{"formula": "SiSe", "sg": "Cmc2_1, orthorhombic", "xc": "r2SCAN with independent particles and HSE06's gap, where absorption reaches 1 per μm", "remark": "by direct transitions alone, 0.14 eV above the indirect gap", "optical absorption edge taken at α = 1 μm⁻¹ [eV]": 1.16}